{"formula": "near-interface Ga vacancy, Al2O3 on (110) In0.5Ga0.5As", "case": "1.0 Å into the In0.5Ga0.5As from interface 1, the upper (110) face of In0.5Ga0.5As against Al2O3, site bonded to 3 As + 1 O", "xc": "TASK", "remark": "one site in one model; the defect moves or rebonds away from this site; includes a wider rearrangement of the stack; not converged with the cell's size; the same calculation in HSE06 missed its lab check", "E(+1/-1) − EV, with EV of In0.5Ga0.5As [eV]": 0.05}